## LiGaS2 (space group I-42d)
HSEsol results
CBM effective mass: 0.33 m0

## Ca₂C₃ (space group Pnnm, #58)
PBEsol+D3(BJ) results
CBM effective mass: 0.68 m0